hexagonal rubidium copper selenide RbCuSe in #187; DFT (PBEsol); formation enthalpy -0.64 eV atom⁻¹
tetragonal Ag1 Cu1 Hg1 Se4 Sn1 in #82; DFT (PBEsol); formation enthalpy -0.23 eV atom⁻¹